r2SCAN+rVV10 predicts that the reaction O-H* + O-Ta(NtBu)(NEt2)2* → (O)2Ta(NtBu)(NEt2)* + HNEt2 (later ligand exchange; following O-H* + Ta(NtBu)(NEt2)3 → O-Ta(NtBu)(NEt2)2* + HNEt2; the grafted Ta is bonded to one O and one OH of the surface) on hydroxylated hexagonal La$_{2}$O$_{3}$(0001) surface with 10.0 OH/nm² (lateral cell area of 1.20 nm²) (remark: other bonds change too) has a transition-state Bader charge of the reacting O atom of -1.36 e, a transition-state Bader charge of the reacting H atom of 0.52 e, a transition-state Bader charge of the reacting Ta atom of 2.68 e and a transition-state Bader charge of the reacting N atom of -1.21 e.
r2SCAN+rVV10 gives the etch step (*O)3SiF + CHF3(g) → (*O)2SiF2 + *OCHF2 (CHF3 breaking the Si-O back bond) on amorphous SiO$_{2}$ with a surface F coverage of 4.1 nm⁻² (cleavage of the 1.64 Å bond of the Si initially coordinated by F at 1.56 Å and O at 1.61, 1.62 and 1.64 Å, cell area 1.45 nm²) (remark: one patch of a glass that a learned potential made; one site of one small amorphous model; the surface is metastable, as it has a lower form; charges from the smooth valence density) a transition-state Bader charge q of the reacting oxygen atom of -1.55 e, a transition-state Bader charge q of the reacting silicon atom of 3.28 e, a transition-state Bader charge q of the reacting carbon atom of 1.71 e and a transition-state Bader charge q of the reacting fluorine atom of -0.82 e.
r2SCAN+rVV10 gives the etch step *Ga + *OH + HBr(g) → *Ga-Br + H2O(g) (HBr turning OH into H2O; once the site has reacted with 1 HBr) on bare β-Ga2O3(010) (1.37 nm² cell) (remark: the surface is metastable, as it has a lower form; charges from the smooth valence density) a transition-state Bader charge q of the reacting oxygen atom of -1.28 e, a transition-state Bader charge q of the reacting bromine atom of -0.34 e and a transition-state Bader charge q of the reacting hydrogen atom of 0.36 e.
r2SCAN+rVV10 gives the reaction O-H* + Ti(NMe2)4 → O-Ti(NMe2)3* + HNMe2 (first ligand exchange) on 4H-SiC(0001) with every top Si atom capped by one OH (lateral cell area of 0.98 nm²) (remark: on the hexagonally stacked one of this polytype's two terraces) a transition-state Bader charge of the reacting O atom of -1.53 e, a transition-state Bader charge of the reacting H atom of 0.59 e, a transition-state Bader charge of the reacting Ti atom of 2.05 e and a transition-state Bader charge of the reacting N atom of -1.20 e.